Calculated properties

crystal	symmetry	system	method	remark	lowest eigenvalue of the saddle-point elastic dipole tensor relative to the orientation-averaged ground state (positive for lattice expansion) [eV]	middle eigenvalue of ΔP = P_saddle − ⟨P_ground state⟩, with ⟨ ⟩ the average over orientations (positive for lattice expansion) [eV]	highest principal value of the activation elastic dipole tensor (saddle point minus orientation-averaged ground state, positive for expansion) [eV]
theta-TaN	P-6m2	Cr migration by the vacancy mechanism, path: the lowest for long-range travel within one plane, on Ta's site, paired with a vacancy of Ta	r2SCAN	a doubtful electronic state; not checked against measurements	0.6	4.1	17.8